DFT results

At the PBEsol on HSE06 geometries level, a S substitutional on O (S_O) in ordered Hf₀.₅Zr₀.₅O₂ [#7] (polar orthorhombic phase, Hf and Zr in alternate (001) planes, charge -1, spin 1/2, on the O site with 1 Hf and 2 Zr at a mean 2.11 Å, about C1 symmetry, nucleus: Zr with 7 O at 2.01 to 2.34 Å, 3.83 Å from the atom with the most spin) (remark: hardly checked against measurements for such a metal; much of the isotropic part may be the PAW potential's error; the isotropic part is numerically unsure by about 3 MHz; the orbital term is left out, and may be large; the isotropic part lacks core polarization) shows a ⁹¹Zr isotropic hyperfine coupling constant of 4.96 MHz.

According to DFT-HSE06, a S substitutional on O (S_O) in baddeleyite (zirconium oxide) (charge -1, spin 1/2, on the O site with 3 Zr at a mean 2.09 Å, about C1 symmetry, nucleus: Zr with 7 O at 2.06 to 2.30 Å, 5.63 Å from the atom with the most spin) (remark: hardly checked against measurements for such a metal; much of the isotropic part may be the PAW potential's error; the isotropic part is numerically unsure by about 3 MHz; the orbital term is left out, and may be large; the isotropic part lacks core polarization) has a ⁹¹Zr isotropic hyperfine coupling constant of -5.06 MHz.